First-principles data

Ag3MnS4 (space group I-42m, No. 121), (1 0 0)-oriented surface, 5.6 Å thick film by hybrid DFT (HSE06) (remark: doubtful: it includes the strain energy of another functional's geometry) → surface energy 0.30 J/m2
Cu2PdPt (space group Fm-3m, No. 225), (1 1 0)-oriented surface, 4.2 Å thick film by HISS+SOC (remark: doubtful: it includes the strain energy of another functional's geometry) → surface energy 1.54 J/m2
InZrSeS (space group R3m, No. 160), (11-20)-oriented surface, 5.4 Å thick film by DFT (LDA) (remark: doubtful: it includes the strain energy of another functional's geometry) → surface energy 0.76 J/m2
VTi2Zr2N5 (space group I4mm, No. 107), (1 1 0)-oriented surface, 4.4 Å thick film by PET-OMat-S (machine-learned potential) → surface energy 1.04 J/m2
ScSeS (space group P-1, No. 2), (1 0 0)-oriented surface, 11.2 Å thick film by hybrid DFT (HSE06) → surface energy 0.65 J/m2
ordered Ba0.2Ca0.8Te (space group C2/m, No. 12), (1 1 0)-oriented surface, 8.6 Å thick film by DFT (LDA) (remark: doubtful: it includes the strain energy of another functional's geometry) → surface energy 0.73 J/m2
OsK2Cs2O4 (space group C2/m, No. 12), (0 1 0)-oriented surface, 9.6 Å thick film by MACE-MPA-0 (machine-learned potential) → surface energy 0.36 J/m2
Ag2GeSSe2 (space group Cmc21, No. 36), (0 1 0)-oriented surface, 7.1 Å thick film by DFT (r2SCAN) → surface energy 0.18 J/m2